Simulation summary

1. AlOCl (aluminum oxychloride), nanosheet: HSEsol electron affinity 1.55 eV
2. W3MoS7Te, nanosheet, -2.4% biaxial strain in its plane: revTPSS (remark: doubtful) electron affinity 3.48 eV